Computed values

Pb2ZrTiO6 (Amm2), (010) surface, 12.0 Å film | PBEsol | E_vac − E_VBM: 5.5 eV
gamma-SnF2 (P41212), (001) surface, 8.2 Å film | HSE06@PBE | E_vac − E_VBM: 6.4 eV
GaAlN2 (gallium aluminum nitride) (P3m1), (11-20) face, 4.8 Å thick film | PBE | E_vac − E_VBM: 5.4 eV
S2 Se1 Te5 Ti4, two-dimensional (2D) nanosheet | LDA (remark: doubtful) | E_vac − E_VBM: 5.0 eV
Ca2 Cl1 Sb1 (P3m1), (11-20) face, 4.6 Å thick film | PBEsol | E_vac − E_VBM: 4.2 eV
B1 RbH, (110) face, 10.5 Å thick film | HSE06@PBE | E_vac − E_VBM: 3.9 eV
Bi1 I6 Sb1 (R3), two-dimensional (2D) nanosheet, 1-layer | HSE06@PBE | E_vac − E_VBM: 6.6 eV
B1 PbS, (110) face, 10.6 Å thick film | PW91 | E_vac − E_VBM: 4.4 eV; vs expt.: PbS (Fm-3m): ionisation energy = 5 eV (photoemission threshold)
LaYO3 (lanthanum yttrium oxide) (P3m1), (11-20) face, 5.7 Å thick film | HSE06@PBE | E_vac − E_VBM: 5.0 eV
tetragonal SiS2, (110) face, 12.0 Å thick film | HSE06@PBE | E_vac − E_VBM: 7.5 eV
AgInTe2 (I-42d), (110) surface, 9.3 Å film | HSE06@PBE | E_vac − E_VBM: 5.7 eV
Hf1 S1 Se1 (P3m1), two-dimensional (2D) nanosheet, layer count 2 | r²SCAN+rVV10 (remark: doubtful) | E_vac − E_VBM: 5.9 eV
B2NP (R3m), (11-20) surface, 7.2 Å film | PBE | E_vac − E_VBM: 5.0 eV
corundum-type In2O3 (R-3c), (0001) surface, 4.8 Å film | HSE06@PBE | E_vac − E_VBM: 6.8 eV; vs expt.: In2O3 (Ia-3): ionisation energy = 8.15 eV
Pt1 Se3 Te1 Ti1 (Pm), two-dimensional (2D) nanosheet, 1-layer | r²SCAN+D3(BJ) (remark: doubtful) | E_vac − E_VBM: 4.9 eV
zinc-blende BeS (F-43m), (110) face, 20.7 Å thick film | r²SCAN | E_vac − E_VBM: 6.7 eV
NbFeSb (niobium iron antimonide) (F-43m), (110) face, 4.2 Å thick film | r²SCAN (remark: doubtful) | E_vac − E_VBM: 4.1 eV
cubic double perovskite Ba2YNbO6, (110) face, 6.0 Å thick film | r²SCAN | E_vac − E_VBM: 5.2 eV
RbAuI3 (rubidium gold iodide) (C2/m), (100) face, 5.9 Å thick film | PBEsol | E_vac − E_VBM: 4.9 eV
CaSO4 (F-43m), (110) surface, 9.0 Å film | PBEsol | E_vac − E_VBM: 6.6 eV
MoS2 (molybdenum sulfide), two-dimensional (2D) nanosheet, with +1.5% equibiaxial strain applied in the sheet plane | HSE06@PBE | E_vac − E_VBM: 6.1 eV
Al2 As1 P1 (R3m), (11-20) face, 5.9 Å thick film | PBEsol | E_vac − E_VBM: 5.5 eV
Sn2STe (Cm), (010) surface, 6.4 Å film | HSE06 (remark: doubtful: the step to a band edge, which was taken from another method's bands, may not hold here) | E_vac − E_VBM: 4.5 eV
Al2O3, (100) film, about 12 Å thick | HSE06@PBE | E_vac − E_VBM: 8.3 eV